Calculated properties

Q: What does r2SCAN+rVV10 give for the (11-20) surface plane of rhombohedral NiAgCu3 (R3m, no. 160) (5.2 Å film)?
A: The density of states within about 0.2 eV of the Fermi energy is 0.506 states/eV per atom, the spin polarization near the Fermi level is -27.75 % and the largest on-site spin moment is 0.768 Bohr magnetons.

Q: What does LDA give for the (110) surface plane of orthorhombic Ag2HgGeS2Te2 (Fmm2, no. 42) (9.0 Å film) (remark: doubtful: the cells may differ in a second way, such as a distortion that only some of them made, so their differences needn't come from the stated change)?
A: The conduction band minimum below the vacuum level is 4.35 eV.

Task: estimate the LDA result for tetragonal Sr2AgZn (P4/mmm, no. 123).
Answer: formation energy -0.18 eV per atom

Task: estimate the HSE06 result for triclinic Y9Cu2Pd22Au3 (P1, no. 1) (far pair).
Answer: density of states within about 0.4 eV of the Fermi energy 0.290 states/eV per atom

Q: What does HSE06 give for K_{i}[0] in rhombohedral RbKPb2I6 (R3, no. 146) (30-atom cell) (remark: doubtful)?
A: The net spin magnetic moment per cell is 0.000 Bohr magnetons and the largest on-site spin moment is 0.000 Bohr magnetons.

Q: What does PBEsol give for Pt_{Pd} (next to 2 Cr, 8 Pd and 2 Zn) in orthorhombic CrPd6Zn (Pmmm, no. 47) (1 in 24)?
A: The substitution energy E_sub is -0.17 eV.

Task: estimate the PET-MAD-S 1.6 (machine-learned potential) result for tetragonal Ta5W4Pd (P4/mmm, no. 123).
Answer: bulk modulus 188 GPa

Task: estimate the PBEsol+DMFT result for V_{Fe}[0] (site 1 of 6) in orthorhombic MnFe14Zn (Cmmm, no. 65) (32-atom cell).
Answer: largest lasting magnetic moment of any d shell in the paramagnetic regime 3.026 Bohr magnetons and max. instantaneous d moment 3.338 Bohr magnetons

Q: What does r2SCAN give for P_{S} in tetragonal TiS2 (I41/amd, no. 141) (1 in 32)?
A: The substitution energy E_sub is 2.40 eV.

Q: What does r2SCAN give for orthorhombic BaCu2Ga5 (Immm, no. 71)?
A: The formation energy is -0.30 eV per atom.

Q: What does HISS give for Ta substituting for V in Ca2VN3 (Cmc21) (1 in 6)?
A: The theoretical maximum bandgap in the neighbourhood of the Fermi energy is 3.613 eV and the theoretical energy separation between the highest filled and lowest empty states is 3.613 eV.

Q: What does PBEsol give for hexagonal ScMoC2 (P63/mmc, no. 194)?
A: The softest optical mode frequency at q = 0 (negative if unstable) is 119.0 1/cm.

Q: What does PBEsol give for As substituting for Ge (next to 3 In) in Ba3In2Ge4 (C2/m) (1 in 12)?
A: The substitution energy E_sub is -0.53 eV.

Task: estimate the r2SCAN result for the (100) surface plane of tetragonal YIr2GaSi (P4/nmm, no. 129) (10.2 Å film).
Answer: density of states within about 0.2 eV of the Fermi energy 0.604 states/eV per atom

Task: estimate the PBEsol result for Ru_{Rh}[0] (site 1 of 2) in tetragonal RuRh3 (I4/mmm, no. 139) (32-atom cell).
Answer: density of states within about 0.4 eV of the Fermi energy 1.173 states/eV per atom

Task: estimate the r2SCAN result for a neutral S vacancy (site 2 of 2) in Cd6S2SeTe3 (P3m1) (36-atom cell, from the pure elements).
Answer: E_f 3.04 eV

Task: estimate the HSE06 result for the (101) surface plane of tetragonal Li6S2Se (I4/mmm, no. 139) (4.0 Å film).
Answer: theoretical minimum direct energy gap 4.027 eV

Q: What does HSE06 give for the (11-20) surface plane of rhombohedral La2YSc (R3m, no. 160) (5.3 Å film)?
A: The theoretical energy band gap is 0.00 eV.

Task: estimate the r2SCAN result for the (110) surface of Ga2Si2O7 (C2/m) (14.5 Å film).
Answer: surface energy σ 0.67 J m-2

Q: What does PBEsol give for tetragonal TiTaNiAu (P4mm, no. 99)?
A: The bulk modulus is 194 GPa.

Q: What does r2SCAN give for the (100) surface plane of tetragonal Ti2IrSi2 (P4/mbm, no. 127) (9.1 Å film)?
A: The electron work function is 4.25 eV.

Q: What does r2SCAN give for the (110) surface plane of tetragonal Sc3PdNi2 (P4/mmm, no. 123) (8.9 Å film)?
A: The electron work function is 3.55 eV.

Task: estimate the r2SCAN result for orthorhombic Al2MnWO8 (Cmmm, no. 65).
Answer: largest on-site spin moment 2.592 Bohr magnetons

Task: estimate the PBEsol+D3 result for V_{In}[0] (site 3 of 8) in a sheet of In4Se3S (32-atom cell, from the pure elements) (remark: doubtful: it includes the strain energy of another functional's geometry).
Answer: E_f 2.33 eV

Task: estimate the PBEsol+DMFT result for tetragonal FePt4 (I4/m, no. 87).
Answer: largest lasting magnetic moment of any d shell in the paramagnetic regime 2.815 Bohr magnetons and max. instantaneous d moment 2.976 Bohr magnetons

Q: What does r2SCAN+rVV10 give for Bi_{Mo} in hexagonal W2MoS4Se2 (P-6m2, no. 187) (1 in 4)?
A: The substitution energy E_sub is 6.47 eV.

Q: What does PBEsol give for Ag2CuSnS4 (I-4)?
A: The stiffness matrix element C33 is 82.68 GPa, the stiffness matrix element C44 is 24.09 GPa and the Poisson's ratio (Voigt–Reuss–Hill average) is 0.391.

Task: estimate the HSE06 result for orthorhombic Cu2Ga6As3PTe4 (Fmm2, no. 42).
Answer: crystal density 5.502 g/cc, average nearest-neighbor distance ⟨dNN⟩ 2.485 Å, cell parameter a 8.188 Å, unit-cell parameter b 8.189 Å, lattice parameter c 23.61 Å and mean As–neighbor distance (4 nearest neighbors) 2.479 Å

Task: estimate the PBEsol result for the (0001) surface plane of rhombohedral Cr3Fe (R-3m, no. 166) (4.0 Å film).
Answer: density of states within about 0.2 eV of the Fermi energy 1.123 states/eV per atom, spin polarization near the Fermi level 26.46 % and largest on-site spin moment 2.525 Bohr magnetons

Task: estimate the r2SCAN+rVV10 result for K4ZnSb2 (R-3m).
Answer: formation energy -0.54 eV per atom

Task: estimate the r2SCAN+D3(BJ) result for Hf3TiBr10I2 (Cm).
Answer: magnetization M 0.12 μ_B/atom

Task: estimate the HSE06 result for C substituting for O in Y3ScO (R-3m) (1 in 7).
Answer: substitution energy E_sub 4.94 eV